DFT results

Task: estimate the DFT-r2SCAN result for W diffusing by the vacancy mechanism in tetragonal TiAl<sub>3</sub> intermetallic [#139] (starting from an W_Al–V_Al pair, whose minimum-energy arrangement puts W on the Ti sublattice) (remark: this method missed its lab check; a lower, disordered structure isn't counted; an upper bound).
Answer: activation energy of diffusion at a fixed vacancy concentration 1.01 eV

Q: What does RPBE on r²SCAN geometries give for Sb diffusing by the vacancy mechanism in cubic ZrN (zirconium nitride) [#225] (substituting for Zr, as a complex with a vacant Zr site) (remark: the same calculation in r2SCAN missed its lab check)?
A: The activation energy of diffusion at a fixed vacancy concentration is 3.40 eV.

Task: estimate the PBEsol on r²SCAN geometries result for Re diffusing by the vacancy mechanism in cubic IrAl intermetallic [#221] (substituting for Al, as a complex with a vacant Al site) (remark: the same calculation in r2SCAN missed its lab check; an upper bound).
Answer: activation energy of diffusion at a fixed vacancy concentration 2.46 eV

Q: What does RPBE on r²SCAN geometries give for Hf diffusing by the vacancy mechanism in cubic RuTi intermetallic [#221] (starting from an Hf_Ru–V_Ru pair, whose minimum-energy arrangement puts Hf on the Ti sublattice) (remark: the same calculation in r2SCAN missed its lab check; a structure wasn't relaxed in its final electronic state; may not be converged with the cell's size; an upper bound)?
A: The activation energy of diffusion at a fixed vacancy concentration is 3.33 eV.

Task: estimate the PBEsol on r²SCAN geometries result for Re diffusing by the vacancy mechanism in cubic Ni<sub>3</sub>Si (nickel silicide) [#221] (substituting for Ni, as a complex with a vacant Ni site) (remark: the same calculation in r2SCAN missed its lab check).
Answer: activation energy of diffusion at a fixed vacancy concentration 0.98 eV

Q: What does optB86b-vdW on r²SCAN geometries give for Pt diffusing by the vacancy mechanism in orthorhombic IrSi (iridium silicide) [#62] (at a Si lattice site with a paired Si vacancy, cell axes ordered b < a < c) (remark: the same calculation in r2SCAN missed its lab check; an upper bound)?
A: The activation energy of diffusion at a fixed vacancy concentration is 0.31 eV.

Q: What does DFT-r2SCAN give for Sn diffusing by the vacancy mechanism in cubic AuAl<sub>2</sub> intermetallic [#225] (substituting for Al, as a complex with a vacant Al site) (remark: this method missed its lab check)?
A: The activation energy of diffusion at a fixed vacancy concentration is 0.79 eV.

Q: What does optB86b-vdW on r²SCAN geometries give for Co diffusing by the vacancy mechanism in cubic RhAl intermetallic [#221] (substituting for Rh, as a complex with a vacant Rh site) (remark: the same calculation in r2SCAN missed its lab check; an upper bound)?
A: The activation energy of diffusion at a fixed vacancy concentration is 3.31 eV.